First-principles data

| crystal | symmetry | observed | functional | bulk modulus [GPa] |
|---|---|---|---|---|
| Al₂Ba | Fd3̄m, #227 | - | SevenNet-l3i5 (machine-learned potential) | 46 |
| Zr4S7Se | R3m | - | PET-MAD-S 1.6 (machine-learned potential) | 43 |
| Rh (metallic rhodium) | Fm3̄m, #225 | bulk modulus 270.4 GPa (300 K) | SCAN | 277 |
| Ba2TiTaO6 | P4/mmm | - | SevenNet-0 (machine-learned potential) | 154 |
| NbTa₂N₃ | P6̄m2, #187 | - | PET-OMAD-S (machine-learned potential) | 309 |
| HfSe₂ (hafnium(IV) selenide) | I4̄2d, #122 | - | PET-OMat-S (machine-learned potential) | 7 |
| InAs (indium monoarsenide) | P6₃/mmc, #194 | InAs (F-43m): bulk modulus 61 GPa | PET-MAD-S 1.6 (machine-learned potential) | 67 |
| Hf₅SiN₈ | R3̄m, #166 | - | MACE-MPA-0+D3(BJ) (machine-learned potential) | 217 |